Computed values

| compound | case | method | remark | result |
|---|---|---|---|---|
| amorphous 3:1:2 indium-gallium-zinc oxide | O atom (bonded to 2 In and 2 Zn at 1.97 to 2.15 Å), pristine structure from quench run 6 | DFT (r2SCAN) | such values missed their lab check; a learned potential made the glass | quadrupole coupling C_Q of ¹⁷O 1.29 MHz; field-gradient asymmetry η 0.28 |
| amorphous In-Zn oxide (In:Zn = 1:3) | O atom (bonded to 4 Zn; 2.90 Å from the defect) at interstitial H (charge -1; as H on metal; nearest metals Zn at 1.7 Å, Zn at 1.7 Å, In at 2.6 Å, Zn at 2.8 Å and Zn at 3.0 Å) | DFT (r2SCAN) | such values missed their lab check; a learned potential made the glass; usually not the lowest form at this charge; includes a lasting rearrangement of the glass | quadrupole coupling C_Q of ¹⁷O 1.32 MHz; field-gradient asymmetry η 0.38 |
| reduced-density amorphous InGaZnO4 (ρ = 5.24 g cm⁻³) | O atom (bonded to 2 In and 1 Zn; 3.81 Å from the defect) at an O vacancy holding one H (charge -1; as H on metal; the missing O was bonded to 2 In, 1 Ga and 1 Zn; nearest metals Zn at 1.8 Å, Ga at 1.9 Å, In at 2.0 Å, In at 2.6 Å and In at 3.8 Å) | DFT (r2SCAN) | such values missed their lab check; a learned potential made the glass; it may ionize in a larger cell; metals trap two of the electrons, and in HSE06 such forms are almost never as stable as charge +1 | quadrupole coupling C_Q of ¹⁷O 5.02 MHz; field-gradient asymmetry η 0.88 |
| a-InZnO (In:Zn = 1:2) | O atom (bonded to 2 In and 3 Zn; 3.35 Å from the defect) at an O vacancy (charge +2; the missing O was bonded to 3 In and 2 Zn; nearest metals Zn at 2.2 Å, In at 2.4 Å, In at 2.4 Å, Zn at 2.4 Å and In at 2.6 Å) | HSE06 on r2SCAN geometries | such values missed their lab check; a learned potential made the glass | quadrupole coupling C_Q of ¹⁷O 2.23 MHz |
| amorphous In-Ga-Zn oxide (In:Ga:Zn = 1:1:4) | O atom (bonded to 1 In, 1 Ga and 1 Zn; 3.95 Å from the defect) at interstitial H (charge -1; as a hydroxyl; nearest metals In at 2.4 Å, Zn at 2.5 Å, In at 2.6 Å, Zn at 2.6 Å and Ga at 3.5 Å) | DFT (r2SCAN) | such values missed their lab check; a learned potential made the glass; it may ionize in a larger cell; metals trap two of the electrons, and in HSE06 such forms are almost never as stable as charge +1 | quadrupole coupling C_Q of ¹⁷O 4.36 MHz; field-gradient asymmetry η 0.46 |
| amorphous 1:3:2 indium-gallium-zinc oxide | O atom (bonded to 2 Ga and 1 Zn at 1.82 to 1.92 Å), pristine structure from quench run 3 | DFT (r2SCAN) | such values missed their lab check; a learned potential made the glass | quadrupole coupling C_Q of ¹⁷O 4.88 MHz; field-gradient asymmetry η 0.46 |
| amorphous In-Ga oxide (In:Ga = 1:1) | O atom (bonded to 3 In and 1 Ga; 3.67 Å from the defect) at interstitial H (charge -1; as H on metal; nearest metals In at 1.9 Å, In at 2.3 Å, In at 2.7 Å, In at 3.2 Å and Ga at 3.4 Å) | DFT (r2SCAN) | such values missed their lab check; a learned potential made the glass; usually not the lowest form at this charge | quadrupole coupling C_Q of ¹⁷O 2.92 MHz; field-gradient asymmetry η 0.74 |
| amorphous In-Ga-Zn oxide (In:Ga:Zn = 2:2:1) | O atom (bonded to 1 In, 2 Ga and 1 Zn; to 2 In and 2 Ga without the defect; 3.42 Å from the defect) at interstitial H (charge +1; as a hydroxyl; nearest metals Zn at 2.4 Å, Zn at 2.6 Å, In at 2.7 Å, In at 2.7 Å and In at 2.8 Å) | DFT (r2SCAN) | such values missed their lab check; a learned potential made the glass | quadrupole coupling C_Q of ¹⁷O 4.37 MHz; field-gradient asymmetry η 0.18 |
| amorphous 4:2:3 indium-gallium-zinc oxide | O atom (bonded to 1 Ga and 2 Zn at 1.89 to 1.97 Å), pristine structure from quench run 3 | LAK on r2SCAN geometries | such values missed their lab check; a learned potential made the glass; the sign means little, as η is near 1 | quadrupole coupling C_Q of ¹⁷O 2.91 MHz |
| amorphous 2:1:2 indium-gallium-zinc oxide | O atom (bonded to 3 In and 1 Zn; 3.00 Å from the defect) at an O vacancy (charge +2; the missing O was bonded to 2 In, 1 Ga and 1 Zn; nearest metals Zn at 2.0 Å, Ga at 2.4 Å, In at 2.4 Å, In at 2.4 Å and Zn at 3.2 Å) | DFT (r2SCAN) | such values missed their lab check; a learned potential made the glass; includes a lasting rearrangement of the glass | quadrupole coupling C_Q of ¹⁷O 2.83 MHz; field-gradient asymmetry η 0.68 |
| amorphous form of In2O3 | O atom (bonded to 3 In; 2.75 Å from the defect) at an O vacancy holding one H (charge +1; as H on metal; the missing O was bonded to 3 In; nearest metals In at 2.1 Å, In at 2.3 Å, In at 3.1 Å, In at 3.7 Å and In at 3.9 Å) | LAK on r2SCAN geometries | such values missed their lab check; a learned potential made the glass; includes a lasting rearrangement of the glass | quadrupole coupling C_Q of ¹⁷O 3.73 MHz |
| amorphous Ga2O3 | O atom (bonded to 4 Ga at 1.87 to 2.32 Å), defect-free, quenched sample 1 | DFT (r2SCAN) | such values missed their lab check; a learned potential made the glass; the sign means little, as η is near 1 | quadrupole coupling C_Q of ¹⁷O -2.23 MHz; field-gradient asymmetry η 0.94 |